Simulation summary

We ran DFT (PBE) on the (110) surface plane of L10 MnGa (d_slab = 7.7 Å) and found that its surface energy is 1.43 J/m².

We ran DFT (PBE) on the (100) surface plane of BaCO3 (C2/m) (d_slab = 6.7 Å) (remark: doubtful: it includes the strain energy of another functional's geometry) and found that its surface energy is 0.31 J/m².

When the (100) surface plane of CeNi2Ge2 (I4/mmm) (d_slab = 8.2 Å) is calculated with DFT (r2SCAN) (remark: doubtful: it includes the strain energy of another functional's geometry), the surface energy is 1.53 J/m².

We ran PW91 on the (100) surface plane of Ni2InBi (Pmn21) (d_slab = 4.0 Å) (remark: doubtful: it includes the strain energy of another functional's geometry) and found that its surface energy is 0.76 J/m².

When the (010) surface plane of Ga3Sn (Cm) (d_slab = 7.8 Å) is calculated with DFT (PBE), the surface energy is 0.22 J/m².

When the (10-10) surface plane of ZrN (P63/mmc) (d_slab = 11.0 Å) is calculated with DFT (PBEsol), the surface energy is 1.76 J/m².

When the (11-20) surface plane of FePtSi4 (R-3m) (d_slab = 5.7 Å) is calculated with DFT (PBEsol) (remark: doubtful), the surface energy is 1.62 J/m².

We ran CHGNet 0.3.0 (machine-learned potential) on the (001) surface of galena (PbS) (Fm-3m) (12.1 Å film) and found that its surface energy is 0.10 J/m².

When the (110) surface plane of HP3-SiS2 (d_slab = 11.4 Å) is calculated with DFT (PBEsol), the surface energy is 0.70 J/m².

When the (11-20) surface plane of AlCu (R-3m) (d_slab = 4.2 Å) is calculated with vdW-DF, the surface energy is 1.18 J/m².

We ran CHGNet 0.3.0 (machine-learned potential) on the (11-20) surface of CoAl (R-3m) (5.4 Å film) and found that its surface energy is 1.72 J/m².

We ran DFT (r2SCAN) on the (110) surface of PdNiSi2 (Pmm2) (11.4 Å film) and found that its surface energy is 0.84 J/m².